Ba4Bi3Zn3 (Cm, no. 8)
functional: DFT-PBEsol
average distance from Zn to its 3 nearest neighbors: 2.771 Å
average distance from Bi to its 3 nearest neighbors: 3.188 Å

Ba4Zn5Bi (C2/m)
functional: DFT-PBEsol
average distance from Zn to its 3 nearest neighbors: 2.809 Å
average distance from Bi to its 3 nearest neighbors: 2.945 Å